Computed values

- palmierite-type Ba$_{3}$Nb$_{2}$O$_{8}$, Hf-for-Nb substitution, 1-in-4 replacement: r²SCAN theoretical widest band gap in the vicinity of the Fermi level 4.864 eV, theoretical energy gap between occupied and unoccupied states 0.000 eV
- monoclinic Ru$_{4}$Ni$_{3}$ (C2/m, monoclinic), (0 0 1) surface plane, 7.6-Å-thick slab: r²SCAN surface energy 2.78 J/m^2
- triclinic ordered Sn$_{0.5}$Ge$_{0.5}$ (P$\bar{1}$, triclinic), neutral vacant Ge site (site 3 of 3), 24-atom cell, Ge-rich growth conditions: HSE (remark: doubtful: it includes the strain energy of another functional's geometry) E$_{f}$ 2.06 eV
- Fe3Co5Ni2 (Cm): r²SCAN net spin moment 1.80 Bohr magnetons per atom